{"formula": "zinc-blende GaAs", "sg": "F-43m", "case": "As on Ga's site next to Te on As's site, charge +1, atom: Te with 3 Ga at 2.64 Å, part of the defect", "xc": "HSE06 ΔSCF on r2SCAN geometries", "remark": "such values missed their lab check, which had only other elements; one k-point can split like atoms by about 0.3 eV", "Te 3d XPS chemical shift vs. Te on the As site (q = +1) [eV]": -0.54}
{"formula": "diamond cubic Si", "sg": "Fd-3m", "case": "Pt on Si's site next to Te on Si's site, charge 0, atom: Te with 1 Pt at 2.57 Å and 3 Si at 2.57 Å, part of the defect", "xc": "r2SCAN ΔSCF", "remark": "such values missed their lab check, which had only other elements; the ground state's spin is unsure; one k-point can split like atoms by about 0.3 eV", "Te 3d XPS chemical shift vs. Te on the Si site (q = +2) [eV]": -1.12, "initial-state term of ΔE_B(Te 3d) (reference: Te on the Si site, defect charge +2) [eV]": -1.15, "final-state contribution to the Te 3d core-level shift relative to Te on the Si site in charge state +2 [eV]": 0.03}